DFT results

MACE-MPA-0 (machine-learned potential) gives La3SiN (Cmcm) (remark: doubtful: it relaxed to a cell whose proportions differ from the given one's by over 8%; without LO-TO splitting) a maximum zone-center phonon frequency (no LO-TO splitting) of 274 cm⁻¹.

DFT (r2SCAN) gives Rb4CsH5 (R-3m) (remark: doubtful) an average electron effective mass of 0.55 m_0.